Simulation summary

Calculations on the water-only wet step that hydrolyses the Si-O bond of SiF$_3$-OSi(CH$_3$)$_3$ (silylated oxide or low-k film cluster model) (model with 3 extra explicit waters, reacting associatively in pure water) with r2SCAN-D4/SMD//B3LYP-D4 (remark: this method missed its lab check; no saddle was found, so a constrained structure stands in for it) yield a Gibbs energy of the first transition state relative to the separated reactants (Si-O forms, 25 °C) of 29.0 kJ/mol.
With ωB97M-V/SMD//B3LYP-D4, we obtain for the Si–Br bond-breaking reaction of Si(SiH$_3$)$_3$–Br, a cluster model for Si following halogen-based etching, with HF$_2$⁻(aq) (4 extra explicit H2O, [etchant] = 1 M, associative pathway) (remark: this method missed its lab check; no saddle was found, so a constrained structure stands in for it; in ωB97M-V/SMD it lies below a neighboring minimum, so is no barrier from that side) a Gibbs energy of the first transition state relative to the separated reactants (Si-F forms, 25 °C) of 14.9 kJ/mol.
Calculations on the aqueous cleavage of the Ge-Ge bond of GeH(OH)2-GeH3 (a cluster model of germanium) by HF with H3O⁺ (3 further explicit waters, etchant at 1 mol/L, its parts already together, associative path) with ωB97M-V/SMD//B3LYP-D4 (remark: this method missed its lab check; in ωB97M-V/SMD it lies below a neighboring minimum, so is no barrier from that side) yield a Gibbs energy of the first transition state relative to the separated reactants (Ge-F forms and 2 H transfers, 25 °C) of 65.8 kJ/mol.
With PBE0-D3(BJ)/SMD//B3LYP-D4, we obtain for the aqueous cleavage of the Si-N bond of SiF2-NH in the ring SiF2NH(SiH2NH) (a cluster model of silicon nitride) by H3PO4 (3 further explicit waters, etchant at 1 mol/L, associative path) (remark: this method missed its lab check; no saddle was found, so a constrained structure stands in for it) a Gibbs energy of the first transition state relative to the separated reactants (Si-O forms, 25 °C) of 30.4 kJ/mol.
With LC-ωPBE-D3(BJ)/SMD//B3LYP-D4, we obtain for the oxidation of the Ge–Ge bond in the Ge model cluster Ge(OH)$_2$F-GeH$_3$ by aqueous H$_2$O$_2$ (with 3 extra water molecules treated explicitly, 1 mol L⁻¹ etchant, oxidation via a multistep mechanism) (remark: this method missed its lab check; in ωB97M-V/SMD it lies below a neighboring minimum, so is no barrier from that side) a Gibbs energy of the first transition state relative to the separated reactants (Ge-O forms and H transfer, 25 °C) of 50.0 kJ/mol.
Calculations on the Si–Si oxidation reaction between the HO$_2$⁻ anion and the SiF$_3$–SiH$_2$SiH$_3$ molecular cluster model of silicon in water (with 3 extra water molecules treated explicitly, 1 mol L⁻¹ etchant, oxidation via a multistep mechanism) with ωB97M-V/C-PCM//B3LYP-D4 (remark: this method missed its lab check; no saddle was found, so a constrained structure stands in for it) yield a Gibbs energy of the first transition state relative to the separated reactants (Si-O forms and H transfer, 25 °C) of 22.1 kJ/mol.
With LC-ωPBE-D3(BJ)/SMD//B3LYP-D4, we obtain for Si–N bond cleavage in SiF$_3$-NHCH$_3$ (a cluster model of SiCN) by F⁻ in aqueous solution (3 extra explicit H2O, [etchant] = 1 M, associative pathway) (remark: this method missed its lab check; no saddle was found, so a constrained structure stands in for it) a Gibbs energy of the first transition state relative to the separated reactants (Si-F forms, 25 °C) of 29.8 kJ/mol.
With ωB97M-V/SMD//B3LYP-D4, we obtain for the aqueous cleavage of the Si-O bond of SiF3-OSi(OH)3 (a cluster model of SiO2) by OH⁻ (4 further explicit waters, etchant at 1 mol/L, associative path) (remark: this method missed its lab check; the vibrations don't confirm a saddle) a Gibbs energy of the first transition state relative to the separated reactants (Si-O forms, 25 °C) of -23.3 kJ/mol.
With r2SCAN-D4/SMD//B3LYP-D4, we obtain for the aqueous cleavage of the Si-As bond of SiF3-AsH2 (a cluster model of arsenic-doped silicon) by HF (3 further explicit waters, etchant at 1 mol/L, associative path) (remark: this method missed its lab check; in ωB97M-V/SMD it lies below a neighboring minimum, so is no barrier from that side) a Gibbs energy of the first transition state relative to the separated reactants (Si-F forms and H transfer, 25 °C) of 30.8 kJ/mol.
With ωB97M-V/C-PCM//B3LYP-D4, we obtain for the aqueous cleavage of the Zr-O bond of Zr(OH)3-OZr(OH)3 (a cluster model of ZrO2) by Cl⁻ (3 further explicit waters, etchant at 1 mol/L, a path on which the metal first binds the new group) (remark: this method missed its lab check; includes the metal's uptake of water; the metal may hold too few waters; forms with a further bridge, which can be much lower, were left out) a Gibbs energy of the first transition state relative to the separated reactants (Zr-Cl forms, 25 °C) of -92.9 kJ/mol.
With ωB97M-V/SMD//B3LYP-D4, we obtain for the cleavage of the Si–Si bond in the Si cluster model SiH(SiH$_3$)$_2$-SiH$_3$ by aqueous F⁻ (6 extra explicit H2O, [etchant] = 1 M, direct route, no adduct) (remark: this method missed its lab check; no saddle was found, so a constrained structure stands in for it) a Gibbs energy of the first transition state relative to the separated reactants (Si-F forms and Si-Si breaks, 25 °C) of 109.1 kJ/mol.
Calculations on the aqueous reaction of the H$_2$PO$_4$⁻ ion with BF$_2$-OSi(OH)$_3$ (a model cluster for borosilicate glass) that breaks the B–O bond (3 extra explicit H2O, [etchant] = 1 M, associative pathway) with LC-ωPBE-D3(BJ)/SMD//B3LYP-D4 (remark: this method missed its lab check; no saddle was found, so a constrained structure stands in for it) yield a Gibbs energy of the first transition state relative to the separated reactants (B-O forms, 25 °C) of 9.9 kJ/mol and a Gibbs energy of the second transition state relative to the separated reactants (B-O breaks and 2 H transfers, 25 °C) of 13.3 kJ/mol.
With r2SCAN-D4/SMD//B3LYP-D4, we obtain for the aqueous oxidation of the Ge-Ge bond of Ge(OGeH3)3-GeH3 (a cluster model of germanium under its native oxide) by H2O2 (with 3 extra water molecules treated explicitly, 1 mol L⁻¹ etchant, oxidation via a multistep mechanism) (remark: this method missed its lab check; in ωB97M-V/SMD it lies below a neighboring minimum, so is no barrier from that side) a Gibbs energy of the first transition state relative to the separated reactants (Ge-O forms and 2 H transfers, 25 °C) of 56.2 kJ/mol.
Calculations on the aqueous cleavage of the Zr-O bond of Zr(OH)2F-OZr(OH)3 (a cluster model of ZrO2) by HF (3 further explicit waters, etchant at 1 mol/L, a path on which the metal first binds the new group) with LC-ωPBE-D3(BJ)/SMD//B3LYP-D4 (remark: this method missed its lab check; includes the metal's uptake of water; the metal may hold too few waters; forms with a further bridge, which can be much lower, were left out) yield a Gibbs energy of the first transition state relative to the separated reactants (Zr-F forms, 25 °C) of -54.1 kJ/mol, a Gibbs energy of the first intermediate relative to the separated reactants (with the bond whole and a new group other than water on the metal, 25 °C) of -122.9 kJ/mol, a Gibbs energy of the second transition state relative to the separated reactants (2 H transfers, 25 °C) of -72.0 kJ/mol, a Gibbs energy of the second intermediate relative to the separated reactants (with the bond whole and a new group other than water on the metal, 25 °C) of -130.3 kJ/mol and a Gibbs energy of the third transition state relative to the separated reactants (Zr-O breaks, 25 °C) of -80.7 kJ/mol.
With PBE0-D3(BJ)/SMD//B3LYP-D4, we obtain for the oxidation by aqueous H$_2$O$_2$ plus HCl of the Si-Si back bond of SiH(OH)-Si on an edge of an H-capped Si10 cluster ((100) model) (+3 explicit H2O, [preassociated etchant] = 1 M, stepwise oxidation) (remark: this method missed its lab check; in ωB97M-V/SMD it lies below a neighboring minimum, so is no barrier from that side) a Gibbs energy of the first transition state relative to the separated reactants (Si-O forms and H transfer, 25 °C) of 50.4 kJ/mol.
With r2SCAN-D4/SMD//B3LYP-D4, we obtain for the aqueous cleavage of the Si-Ge bond of SiH(OH)2-GeH3 (a cluster model of SiGe) by water (helped by H3PO4) (3 further explicit waters, etchant at 1 mol/L, associative path) (remark: this method missed its lab check; in ωB97M-V/SMD it lies below a neighboring minimum, so is no barrier from that side) a Gibbs energy of the first transition state relative to the separated reactants (Si-O forms and H transfer, 25 °C) of 62.5 kJ/mol and a Gibbs energy of the third transition state relative to the separated reactants (H transfer, 25 °C) of 41.9 kJ/mol.